compound & space group & case & functional & remark & largest single-site spin moment (m$_{max}$) [μ_B] \\
\hline
beta-trisilicon tetranitride & - & neutral vacancy on the N sublattice (VN) (site 1 of 2), cell size N$_{atoms}$ = 28 & DFT (PBE) & - & 0.103 \\
PdCo$_2$ & P$\bar{3}$m1, no. 164 & -1% biaxial strain in the (0001) plane ({111} of the parent cubic lattice) & PW91 & - & 1.791 \\
H2CuSO5 & P-1 & sheet, 1 layer & PBE+D3(BJ) & - & 0.629 \\
aluminium nitride & - & C substitutional on N (CN), site fraction 1/18 & PBE+D4 & - & 0.280 \\
4H-stannic sulfide & - & P substitutional on S (PS) (site 2 of 2), site fraction 1/16 & PBE+D3(BJ) & - & 0.203 \\
Al2SeS & - & Sb substituting for Se in a sheet, 1 in 9 & DFT (r2SCAN) & - & 0.234 \\
cobalt ferrite & Fd$\bar{3}$m, no. 227 & - & DFT (PBE) & - & 2.289 \\
Hf3ZrO8 & I-42m & neutral Li interstitial, 24-atom cell & DFT (PBE) & doubtful & 0.612 \\
HfNbTi₂O₈ & Cmm2, #35 & - & vdW-DF-C09 & - & 0.220 \\
TiVO4 & I-4m2 & (100) surface, 3.8 Å film & DFT (r2SCAN) & - & 0.684 \\
MnCdTe$_2$ & Cmmm, no. 65 & - & DFT (PBE) & - & 4.279 \\
filled skutterudite Fe$_4$LaSb$_{12}$ & - & - & DFT (r2SCAN) & - & 0.530 \\